Calculated properties

We ran r²SCAN on Os_Ti in rutile (TiO2) (net magnetization 3 μB (q = +1), 2 μB (q = 0)) (remark: depends on the cell's size) and found that its mass-weighted atomic displacement between the relaxed +1 and 0 charge states is 1.98 amu^½ Å and its largest shift in atomic position between the relaxed +1 and 0 charge states is 0.14 Å.
We ran DD-r2SCAN on the Ga_Zn–V_In pair in ZnGaInO4 (P2/m) (ordered-cation cell, In site, coordination number 6 (O), d_avg = 2.19 Å, M = 1 μB (q = -1), M = 0 μB (q = -2)) and found that its mass-weighted atomic displacement between the relaxed -1 and -2 charge states is 3.05 amu^½ Å and its largest shift in atomic position between the relaxed -1 and -2 charge states is 0.20 Å.
We ran HSE on a near-interface H_i at the GaAs(001)/pseudomorphic Al0.25Ga0.75As interface (0.1 Å inside GaAs from interface 1, neighbours 1 As + 1 Ga (charge +1) and 1 Ga (charge -1)) (remark: one site in one model; this method missed its lab check; includes rebonding) and found that its ΔQ between the relaxed geometries of charge states +1 and -1 is 10.4 amu^½ Å.
We ran HISS on Ca on La's site in rhombohedral LaAlO3 (R-3c) (net spin 1 μB at charge 0 and 0 μB at charge -1) and found that its mass-weighted atomic displacement between the relaxed 0 and -1 charge states is 2.87 amu^½ Å and its largest shift in atomic position between the relaxed 0 and -1 charge states is 0.19 Å.